Calculations on the reaction Si-O + H2S → Si-SH + H-O of one molecule with one Si-O bond in organosilicate glass (SiCOH) with 25% of the bridging O atoms replaced by CH2 (Si32C16O48H32 supercell) (at one 1.64 Å bond picked for a low transition state, with the attacked Si bonded to 3 O and 1 C, and the leaving O to 2 Si at an angle of 135° to the bond, in the product) with r²SCAN+rVV10 (remark: the glass is a bond-switching model) yield a Bader charge of the attacked Si of 3.01 e, a Bader charge of the leaving O of -1.48 e, a Bader charge of the molecule's S of -0.66 e and a Bader charge of the transferred H of 0.65 e. Calculations on the reaction Si-O + NH3 → Si-NH2 + H-O of one molecule with one Si-O bond in amorphous TiSi2O6 (at one 1.61 Å bond picked as typical, with the attacked Si bonded to 4 O, and the leaving O to 2 Si at an angle of 134° to the bond, with the molecule beside it, before it reacts) with r²SCAN+rVV10 (remark: a learned potential made the glass; other bonds change too) yield a Bader charge of the attacked Si of 3.25 e, a Bader charge of the leaving O of -1.63 e, a Bader charge of the molecule's N of -1.30 e and a Bader charge of the transferred H of 0.47 e. With r²SCAN+rVV10, we obtain for the reaction Si-Si + H2S → Si-SH + H-Si of one molecule with one Si-Si bond in hydrogenated amorphous silicon, with 10% H (modelled as H12Si108) (at one 2.39 Å bond picked for a low transition state, with the attacked Si bonded to 4 Si, and the leaving Si to 4 Si at angles of 94°, 120° and 124° to the bond, before the molecule comes) (remark: a learned potential made the glass) a Bader charge of the attacked Si of 0.00 e and a Bader charge of the leaving Si of -0.04 e. With r²SCAN+rVV10, we obtain for the reaction Si-O + HCl → Si-Cl + H-O of one molecule with one Si-O bond in reduced-density amorphous SiO2 (at one 1.62 Å bond picked for a low transition state, with the attacked Si bonded to 4 O, and the leaving O to 2 Si at an angle of 123° to the bond, in the product) (remark: the glass is a bond-switching model; the attacked bond doesn't fully break) a Bader charge of the attacked Si of 3.21 e, a Bader charge of the leaving O of -1.52 e, a Bader charge of the molecule's Cl of -0.74 e and a Bader charge of the transferred H of 0.68 e. Calculations on the reaction Si-N + H2S → Si-SH + H-N of one molecule with one Si-N bond in Si2N2O (amorphous) (at one 1.75 Å bond picked as typical, with the attacked Si bonded to 1 O and 3 N, and the leaving N to 3 Si at angles of 87° and 134° to the bond, in the product) with r²SCAN+rVV10 (remark: a learned potential made the glass; the attacked bond doesn't fully break) yield a Bader charge of the attacked Si of 3.06 e, a Bader charge of the leaving N of -1.97 e, a Bader charge of the molecule's S of -0.61 e and a Bader charge of the transferred H of 0.46 e. Calculations on the reaction Si-O + CH3OH → Si-OCH3 + H-O of one molecule with one Si-O bond in Zn2SiO4 (amorphous) (at one 1.58 Å bond picked for a low transition state, with the attacked Si bonded to 4 O, and the leaving O to 1 Si and 1 Zn at an angle of 136° to the bond, at the transition state) with r²SCAN+rVV10 (remark: a learned potential made the glass; other bonds change too; the attacked bond doesn't fully break; a higher saddle may lie on the way) yield a Bader charge of the attacked Si of 3.21 e, a Bader charge of the leaving O of -1.44 e, a Bader charge of the molecule's O of -1.23 e and a Bader charge of the transferred H of 0.65 e. Calculations on the reaction Si-N + H2 → Si-H + H-N of one molecule with one Si-N bond in amorphous Si46N32C26H28 (SiCN:H, [H] = 21 at.%) (at one 1.94 Å bond picked for a low transition state, with the attacked Si bonded to 2 N and 2 C, and the leaving N to 3 Si at angles of 103° and 144° to the bond, with the molecule beside it, before it reacts) with r²SCAN+rVV10 (remark: the glass is a bond-switching model) yield a Bader charge of the attacked Si of 2.80 e, a Bader charge of the leaving N of -2.26 e, a Bader charge of the molecule's attacking H of -0.03 e and a Bader charge of the transferred H of 0.00 e. Calculations on the reaction Si-O + H2S → Si-SH + H-O of one molecule with one Si-O bond in a-SiOC (9 at.% C, H-free, Si42C10O64 supercell) (at one 1.66 Å bond picked as typical, with the attacked Si bonded to 3 O and 1 C, and the leaving O to 2 Si at an angle of 129° to the bond, with the molecule beside it, before it reacts) with r²SCAN+rVV10 (remark: the glass is a bond-switching model) yield a Bader charge of the attacked Si of 3.14 e, a Bader charge of the leaving O of -1.64 e, a Bader charge of the molecule's S of 0.07 e and a Bader charge of the transferred H of -0.02 e. With r²SCAN+rVV10, we obtain for the reaction Si-CH3 + CH3OH → Si-OCH3 + CH4 of one molecule with one Si-CH3 bond in Si22C22O33H66 supercell representing low-k OSG (SiCOH) with one terminal methyl per Si (at one 1.84 Å bond picked as typical, with the attacked Si bonded to 3 O and 1 C, and the leaving C to 3 H and 1 Si at angles of 110°, 111° and 113° to the bond, in the product) (remark: the glass is a bond-switching model) a Bader charge of the attacked Si of 3.25 e and a Bader charge of the molecule's O of -1.38 e. With r²SCAN+rVV10, we obtain for the reaction Si-O + CH3OH → Si-OCH3 + H-O of one molecule with one Si-O bond in amorphous SiO2 with one OH group per six Si atoms (Si36O75H6 model) (at one 1.61 Å bond picked for a low product, with the attacked Si bonded to 4 O, and the leaving O to 2 Si at an angle of 141° to the bond, at the transition state) (remark: the glass is a bond-switching model) a Bader charge of the attacked Si of 3.26 e, a Bader charge of the leaving O of -1.52 e, a Bader charge of the molecule's O of -1.34 e and a Bader charge of the transferred H of 0.64 e. With r²SCAN+rVV10, we obtain for the reaction Si-O + HCl → Si-Cl + H-O of one molecule with one Si-O bond in amorphous SiO_x (x = 1.5) in a supercell of composition Si44O66 (at one 1.66 Å bond picked for a low transition state, with the attacked Si bonded to 3 O and 1 Si, and the leaving O to 2 Si at an angle of 121° to the bond, in the product) (remark: the glass is a bond-switching model) a Bader charge of the attacked Si of 1.93 e, a Bader charge of the leaving O of -1.46 e, a Bader charge of the molecule's Cl of -0.76 e and a Bader charge of the transferred H of 0.65 e. Calculations on the reaction Si-O + NH3 → Si-NH2 + H-O of one molecule with one Si-O bond in borosilicate glass with an atomic ratio B:Si = 4:15 (modeled as Si30B8O72) (at one 1.62 Å bond picked for a low transition state, with the attacked Si bonded to 4 O, and the leaving O to 1 B and 1 Si at an angle of 126° to the bond, at the transition state) with r²SCAN+rVV10 (remark: the glass is a bond-switching model; the highest of 2 saddles; a higher saddle may lie on the way) yield a Bader charge of the attacked Si of 3.23 e, a Bader charge of the leaving O of -1.48 e, a Bader charge of the molecule's N of -1.62 e and a Bader charge of the transferred H of 0.63 e.